First-principles data

BEEF-vdW + harmonic transition-state theory on rescaled rev-vdW-DF2 geometries and vibrations gives O out-diffusion at the stepped Rh(211) surface (least strongly bound atom of the O adlayer (9.9 nm⁻², 7 per cell), from its lowest-energy site within 2.15 Å below the surface to its lowest-energy adsorption site, other adatoms remaining on the surface) (remark: not checked against measurements; metastable, as a structure with another adatom moved lies lower; rough, as the saddle is mainly a motion of other atoms; the saddle leads to a state with another adatom moved; almost no barrier, so only a formal rate) a log10 of the rate constant in s⁻¹ (200 °C) of 13.0, a log10 of the rate constant in s⁻¹ (300 °C) of 13.0 and a log10 of the rate constant in s⁻¹ (400 °C) of 13.1.